Calculated properties

elementary step AlH3(N(CH3)3)* → AlH2(N(CH3)3)* + H* over the Al-terminated Al3Ti(110) slab
functional: RPBE//rev-vdW-DF2
remark: this method puts whole depositions too far uphill
reaction energy with each species adsorbed separately: -0.11 eV